DFT results

1. Bi12SiO20(110) contacted by WN(10-10): r2SCAN+rVV10 with HSE06 band edges (remark: this method failed a lab check: a barrier's change between two metals on one substrate) electron barrier height 1.86 eV
2. Sr3Au4Al4 (space group I-43m, cubic): r2SCAN principal EFG component V_zz at the Au site -21.3 ×10²¹ V/m², EFG asymmetry (Au) 0.00